1. monoclinic La4PPtS2 (P2/m, #10): r²SCAN+rVV10 unscreened plasma energy of free electrons 2.25 eV, least unscreened plasma energy over polarisations 1.75 eV, lowest plasmon 11.76 eV, sunlight absorbed by an opaque piece 63 %, daylight through a 10 nm film 66 %, width of hyperbolic range 0.00 eV
2. orthorhombic Cs4Mo5O22P2 (C2221, #20): r2SCAN hole mass (along a) 29 m_e